First-principles data

## SiGe [P-3m1], -4.5% uniaxial strain along [0001]
Tersoff (force field) results
softest optical mode frequency at q = 0 (negative if unstable): 77.52 cm⁻¹

## ZrS2, sheet, -0.75% uniaxial strain along a shortest lattice vector
WC results
softest optical mode frequency at q = 0 (negative if unstable): 156.8 cm⁻¹